Computed values

## a free-standing (100) film of 6 cation layers cut from polar orthorhombic (Pca21) HfO2, polar axis c, with 1 H2O taken up on each face per 25 Å² cell
r2SCAN+rVV10 results
remark: not checked against measurements
layer-averaged bond length for cation layer 1 (layer 1 outermost, both faces averaged): 2.103 Å
layer-averaged bond length for cation layer 2 (layer 1 outermost, both faces averaged): 2.125 Å
layer-averaged bond length for cation layer 3 (layer 1 outermost, both faces averaged): 2.129 Å

## freestanding (101)-oriented Hf₀.₅Zr₀.₅O₂ thin film 16 cation layers thick, cut from the ferroelectric orthorhombic Pca2_1 phase, polar axis: c, ordering: alternate Hf and Zr planes, adsorbates: none
r2SCAN+rVV10 results
remark: not checked against measurements; it may have no barrier to the lower form; only metastable
average bond length d_avg in cation layer 1 counted from the face on the positive side of the polarization: 2.064 Å
average bond length d_avg in cation layer 2 counted from the face on the positive side of the polarization: 2.128 Å
average bond length d_avg in cation layer 3 counted from the face on the positive side of the polarization: 2.135 Å
average bond length d_avg in cation layer 4 counted from the face on the positive side of the polarization: 2.127 Å
average bond length d_avg in cation layer 5 counted from the face on the positive side of the polarization: 2.130 Å
average bond length d_avg in cation layer 6 counted from the face on the positive side of the polarization: 2.128 Å

## slab model of the tetragonal ZrO₂ (100) surface (P42/nmc, free-standing, 8 cation layers), Miller indices referred to a 3.6 × 3.6 × 5.2 Å cell, 1 NH₃ adsorbed per 37 Å² surface cell on each side
r2SCAN+rVV10 results
remark: not checked against measurements; it may have no barrier to the lower form; sensitive to the arrangement of H; only metastable
average nearest-neighbour bond length in cation plane 1 starting from the higher-vacuum-level face: 2.104 Å
average nearest-neighbour bond length in cation plane 2 starting from the higher-vacuum-level face: 2.136 Å
average nearest-neighbour bond length in cation plane 3 starting from the higher-vacuum-level face: 2.182 Å
average nearest-neighbour bond length in cation plane 4 starting from the higher-vacuum-level face: 2.159 Å
average nearest-neighbour bond length in cation plane 5 starting from the higher-vacuum-level face: 2.166 Å
average nearest-neighbour bond length in cation plane 6 starting from the higher-vacuum-level face: 2.148 Å

## 5-cation-layer brookite TiO₂(111) slab in vacuum, indices in the a, b, c = 9.2, 5.4, 5.1 Å setting, adsorbate-free
r2SCAN+rVV10 results
remark: not checked against measurements
layer-averaged bond length for cation layer 1 (layer 1 outermost, both faces averaged): 1.900 Å
layer-averaged bond length for cation layer 2 (layer 1 outermost, both faces averaged): 1.940 Å
layer-averaged bond length for cation layer 3 (layer 1 outermost, both faces averaged): 1.942 Å